formula & symmetry & experimental value & theory & electronic permittivity by r2SCAN \\
\hline
X2-Sc2SiO5 & C2/c & - & r2SCAN & 3.62 \\
NaBeAs & P63/mmc & - & r2SCAN & 7.12 \\
InAs & - & electronic permittivity 11.7 & r2SCAN & 12.94 \\
cubic LiCuTe & No. 216 & - & r2SCAN & 8.20 \\
monoclinic Tl$_{2}$HgCdInTa$_{3}$O$_{14}$ & No. 15 & - & r2SCAN & 5.68 \\
rhombohedral BaPbZr$_{2}$O$_{6}$ & No. 146 & - & r2SCAN & 5.00 \\
orthorhombic B$_{3}$ON$_{2}$F & No. 19 & - & r2SCAN & 2.76 \\
La2O2(CN2) & P-3m1 & - & r2SCAN & 3.96 \\